First-principles data

ordered Hf0.5Zr0.5O2 (Pc), W_Hf–Si_Hf, ferroelectric orthorhombic phase with alternating (001) planes of Hf and Zr, q = -1, S = 3/2, near-C1 symmetry by r2SCAN on HSE06 geometries => spin population summed over all Hf atoms 0.04 electrons, spin population summed over all O atoms 0.66 electrons, spin population summed over all Si atoms 0.00 electrons, spin population summed over all W atoms 2.13 electrons, spin population summed over all Zr atoms 0.17 electrons
monoclinic HfO2 (P21/c), S on O's site next to Sc on Hf's site, charge 0, spin 1/2, on the O site with 3 Hf at a mean 2.08 Å, about C1 symmetry by HSE06 hybrid DFT (remark: this charge is never the stable one) => spin population summed over all Hf atoms 0.02 electrons, spin population summed over all O atoms 0.43 electrons, spin population summed over all S atoms 0.54 electrons, spin population summed over all Sc atoms 0.02 electrons